Calculated properties

r2SCAN meta-GGA run on orthorhombic CoPSe (space group Pmn21) finished: E_form = -0.46 eV per atom
r2SCAN meta-GGA run on orthorhombic ordered RbLiTe0.5Se0.5 (space group Imma) finished: E_form = -1.31 eV per atom
PET-OMAD-S (machine-learned potential) run on monoclinic NbV2Zn3 (space group C2/m) finished: E_form = -0.02 eV per atom
PET-OMAD-S (machine-learned potential) run on hexagonal ZrZnIn (space group P63/mmc) finished: E_form = -0.21 eV per atom
DFT (PBEsol) run on BiSbO4 (space group P1) finished: E_form = -1.24 eV per atom
HSE06 hybrid DFT run on Hf2ZrTaSi2 (space group Fmm2) finished: E_form = -0.78 eV per atom
DFT (PBEsol) run on trigonal MoSi5C6 (space group P3m1) finished: E_form = -0.08 eV per atom
mBEEF run on monoclinic La2InS4Cl (space group C2/m) (remark: doubtful: it includes the strain energy of another functional's geometry) finished: E_form = -1.88 eV per atom
PET-OMAD-S (machine-learned potential) run on tetragonal ordered Mg0.5Cd0.5S (space group I41/amd) finished: E_form = -1.00 eV per atom
r2SCAN meta-GGA run on Ba2FeAgO6 (space group Fm-3m) (remark: not the ground state) finished: E_form = -1.73 eV per atom
DFT-LDA run on cubic CsRbSiH6 (space group F-43m) finished: E_form = -0.35 eV per atom
optB86b-vdW run on monoclinic SnGe6C (space group Cm) (remark: doubtful: it includes the strain energy of another functional's geometry) finished: E_form = 0.29 eV per atom
DFT-LDA run on AgInGeTe2S2 (space group C2) (remark: doubtful: it includes the strain energy of another functional's geometry) finished: E_form = -0.26 eV per atom
RPA@r2SCAN run on L12 Ni3Sn (space group Pm-3m) finished: E_form = -0.21 eV per atom; vs experiment: Ni3Sn (MgCd3 type, P63/mmc): formation enthalpy = -24.6 kcal/mol (298 K)
r2SCAN meta-GGA run on tetragonal ordered MnFe2Al1.5In1.5 (space group I4/mmm) (remark: doubtful: it relaxed to a cell whose proportions differ from the given one's by over 8%) finished: E_form = 0.04 eV per atom
PET-MAD-S 1.6 (machine-learned potential) run on orthorhombic FrRb3Br4 (space group Cmmm) finished: E_form = -2.06 eV per atom
HSE06 hybrid DFT run on tetragonal Fe2CoGe (space group P4/mmm) (remark: doubtful) finished: E_form = -0.22 eV per atom
r2SCAN meta-GGA run on monoclinic Sc2SiGeO7 (space group Cm) finished: E_form = -3.10 eV per atom
DFT (PBEsol) run on SiGe (space group P-4m2) finished: E_form = 0.01 eV per atom
PET-OMAD-S (machine-learned potential) run on Bi4P2Se3S (space group Cm) finished: E_form = -0.21 eV per atom
DFT-LDA run on hexagonal Au3Ag2In (space group P-6m2) (remark: doubtful: it includes the strain energy of another functional's geometry) finished: E_form = 0.05 eV per atom
DFT (PBEsol) run on hexagonal Sc2GeC (space group P63/mmc) finished: E_form = -0.71 eV per atom
r2SCAN meta-GGA run on Ca6Mg2O (space group Fm-3m) finished: E_form = -0.70 eV per atom
DFT-LDA run on orthorhombic RbMg3ZnPAs2 (space group Pmm2) finished: E_form = -0.58 eV per atom
r2SCAN+SOC run on rhombohedral ordered Sn0.2Ge0.1Si0.7 (space group R3m) (remark: doubtful: it includes the strain energy of another functional's geometry) finished: E_form = 0.12 eV per atom
DFT (PBEsol) run on cubic EuAg5 (space group F-43m) finished: E_form = -0.18 eV per atom
r2SCAN meta-GGA run on tetragonal ordered Cs0.5Rb0.5MgSb (space group P4mm) finished: E_form = -0.73 eV per atom
r2SCAN meta-GGA run on Na2CaMgAs2 (space group P-4m2) finished: E_form = -0.84 eV per atom
r2SCAN meta-GGA run on tetragonal Hf3Ir2Cu (space group P4/mmm) finished: E_form = -0.70 eV per atom
r2SCAN+SOC run on trigonal TiTa2WN4 (space group P3m1) finished: E_form = -1.18 eV per atom
TM run on cubic Sr2TiRuO6 (space group Fm-3m) finished: E_form = -2.63 eV per atom
BEEF-vdW run on orthorhombic Pt3Au6Zn2Hg (space group Cmm2) finished: E_form = -0.08 eV per atom